Calculations on SiHI2 adsorbed on Si-terminated TaSi2(10-12) precovered with 7.9 Br per nm² (1.53 nm² cell) with r²SCAN+rVV10//rev-vdW-DF2 (remark: the same calculation in rev-vdW-DF2 missed its lab check on clean surfaces; the surface itself rearranges; the layer has a lower arrangement that the search missed; may include a further rebuilding of the surface) yield a formation energy E_f with respect to gaseous HI, SiH4 and H2 of -1.02 eV.
With HSE06, we obtain for a substitutional fluorine impurity (F_O) in an amorphous oxide of In and Zn in the atomic ratio 1:2 (averaged over 4 sites with the defect anion coordinated by 1 In and 2 Zn, EF at the CBM, referenced to ½F2 and ½O2) (remark: a learned potential made the glass; not checked against measurements; some sites trap no further electrons) an energy required to form the defect in charge state +1 of -1.52 eV.
Calculations on the ligand transfer F* + BCl3 → Cl* + BFCl2, which hands Cl to a top Ga atom (originally bonded to 5 F; already with 2 Cl in place of as many F) on 5-fold site on the GaF3(01-12) surface (periodic surface cell, 2.01 nm² in area) with RPBE//r²SCAN+rVV10 (remark: r2SCAN+rVV10 missed its lab check on barriers; a higher saddle may lie on the way; other bonds change too; the saddle covers only a later part of the step) yield a ΔETS (relative to the separated reactants) of 1.34 eV.
Calculations on Cr on Ga's site in zinc-blende GaP (space group F-43m) (charge -2, spin 5/2, about Td symmetry) with HSE06 yield a spin population summed over all Cr atoms of 4.26 electrons, a spin population summed over all Ga atoms of 0.38 electrons and a spin population summed over all P atoms of 0.36 electrons.
Calculations on Mg at the symmetric tilt GB in hcp Ru with boundary plane (11-21) and tilt axis [1-100] (occupying Ru lattice sites, 1.19 solutes per nm²) with LAK + Landauer transport (remark: the same calculation in r2SCAN missed its lab check on pure metals' clean boundaries; may not be converged) yield a solute-induced increase in specific grain boundary resistance of 0.109 fΩ m², an area-normalized resistance of 0.507 fΩ m², a mean reflection coefficient for electrons of 44.3 % and a Landauer conductance per unit cross-sectional area of 0.8736 ×10¹⁵ S/m².
Calculations on wurtzite Al0.67Sc0.33N with Ca on 4.17% of the cation sites and Hf on 4.17% of the cation sites (stress-free, one quasi-random Al28Sc16Hf2Ca2N48 cell) with r²SCAN+rVV10 yield an average Born dynamical charge of Ca transverse to the c axis of 2.13 e, an average Born effective charge of Ca, ∥ c of 2.09 e, an average Born dynamical charge of N transverse to the c axis of -2.79 e and an average Born effective charge of N, ∥ c of -2.97 e.
Calculations on the reaction Co(EtCp)2(g) + 5/3 (CH3)2NNH2(g) → Co(s) + 7 C2H4(g) + 10/3 HCN(g) with r²SCAN+rVV10//rev-vdW-DF2 (remark: this method missed its lab check, putting depositions too far uphill) yield an electronic energy of reaction of 7.71 eV, a Gibbs reaction energy at 200 °C, all gases at 1 bar each of 0.89 eV, a Gibbs reaction energy at 300 °C, all gases at 1 bar each of -0.37 eV and a Gibbs reaction energy at 400 °C, all gases at 1 bar each of -1.62 eV.
With r²SCAN molecular dynamics, we obtain for one impact of a neutral 35 eV Ar atom on Si0.5Ge0.5(100)-(2×1), with one Cl on each dimer atom (incident along the normal, aimed at a point 0.1 Å from the highest Si atom, on a line that passes 0.64 Å from Cl 1.9 Å above the top and 0.10 Å from Si at the top, slab at 0 K, depths below the host's highest atom, negative above it) (remark: the slab is thin for this impact; one trajectory, not a mean) a depth coordinate of the projectile at time 1 fs of -5.56 Å, a depth coordinate of the projectile at time 6 fs of -4.91 Å, a depth coordinate of the projectile at time 11 fs of -4.26 Å, a depth coordinate of the projectile at time 16.2 fs of -3.61 Å, a depth coordinate of the projectile at time 22.6 fs of -3.00 Å and a depth coordinate of the projectile at time 24.4 fs of -2.89 Å.
Calculations on the magnesium–silicon complex (Mg_In–Si_In) in zinc blende indium(III) phosphide (charge 0, Cs symmetry, local vibrational mode: the 12th highest of 12 found about its light atoms, in a phonon gap) with r²SCAN (remark: further local modes may be missing) yield a fractional contribution of the defect's magnesium atom to the kinetic energy of the mode of 0.27, a kinetic energy fraction of the mode localized on a P neighbor at 2.54 Å from the defect Mg of 0.08, a fractional contribution of the defect's silicon atom to the kinetic energy of the mode of 0.08, a fraction of the mode's kinetic energy on a P atom 2.51 Å from the defect's Mg atom (larger fraction of 2 such atoms) of 0.06, a kinetic energy fraction of the mode localized on a P neighbor at 2.31 Å from the defect Si of 0.05 and a kinetic energy fraction of the mode localized on a P neighbor at 2.32 Å from the defect Si of 0.03.
Calculations on Si–O bond cleavage in SiH(GeH3)2-OH (a cluster model of SiGe) by H3PO4 in aqueous solution (3 additional explicit water molecules, 1 M etchant, direct pathway without adduct formation) with r²SCAN-D4/SMD//B3LYP-D4 (remark: this method missed its lab check) yield a ΔG(separated reactants → reactant complex) at 25 °C of 11.9 kJ mol⁻¹, a relative free energy of the transition state with respect to the separated reactants, one Si-O bond forms, another Si-O bond breaks and H transfers, 25 °C of 56.3 kJ mol⁻¹ and a Gibbs free energy of the product complex relative to the separated reactants at 25 °C of 2.1 kJ mol⁻¹.
With PBEsol on r²SCAN+rVV10 geometries, we obtain for a free-standing (-111) film of 6 cation layers cut from monoclinic (P21/c) HfO2 (with 2 H2O taken up on each face, doped with 2 Gd for Hf and 1 O vacancy per 44 Å² cell, dopants in the outermost cation layer) (remark: not checked against measurements) a doping reaction energy (reactant: bixbyite Gd2O3, by-product: monoclinic HfO2) of -0.179 eV per Gd.
With rev-vdW-DF2, we obtain for atomic F adsorbed on Al/Rh-terminated RhAl(110) precovered with 6.9 Al(CH3) per nm² (1.01 nm² cell) (remark: the surface itself rearranges; the layer rearranges into a higher form than its reference, and a lower one may exist) a shortest F–Al bond length between adsorbate and surface of 1.72 Å.
Calculations on monoclinic (P21/c) HfO2 with Al on 3.12% of the cation sites, Y on 3.12% of the cation sites and compensating vacancies on 1.56% of the O sites (stress-free, one quasi-random Hf30AlYO63 cell) with HSE06 (remark: not checked against measurements) yield a one third of the trace of the optical dielectric tensor of 4.20.
With ωB97M-V/SMD//B3LYP-D4, we obtain for Si–N bond cleavage in Si(CH3)(NH2)2-NHSiH3 (SiCN cluster model) by HO2⁻ in aqueous solution with the anion's O–O bond left intact (extra explicit waters: 3, etchant: 1 M, mechanism: associative) (remark: this method missed its lab check; the change with temperature is unreliable; ωB97M-V's Si-N barriers are far below those from measured etch rates) a ΔG‡ at 80 °C (maximum rise in G from the reactants or any prior minimum) of 78.3 kJ mol⁻¹ and a log10(k_Eyring/s⁻¹) per bond at 80 °C with 1 mol/L etchant of 1.3.
With r²SCAN on r²SCAN+rVV10 geometries, we obtain for a surface F atom (bonded to Hf; 0.4 Å below the adsorbate-free surface's top heavy atom) beside intact adsorbed N2H4 on monoclinic HfO2 (-111) surface after fluorination (18.3 × 10¹⁴ F atoms/cm²) (adsorption density 0.76 nm⁻²) (remark: the surface is metastable, as it has a lower form; a bond of the surface opens) a Bader atomic charge q(F) in the electronic ground state of -0.68 e and a Bader atomic charge q(F) in the core-hole final state, hole charge counted of 0.05 e.
Calculations on an ordered monolayer of the phosphonic acid C11H25O3P (R-PO(OH)2 → RPO3H* + H*, R = undecyl, H* on a surface anion) on unpassivated (10-10) face of wurtzite ZnO with optB88-vdW on rev-vdW-DF2 geometries (remark: this kind of calculation missed its lab check; at one density or more, a proton has passed between the heads, so the equation gives their average form; at one density or more, protons moved, so the layer isn't quite the equation's product) yield a surface coverage that minimizes the energy per molecule (out of 2.39, 2.98 and 3.98) of 2.98 molecules/nm².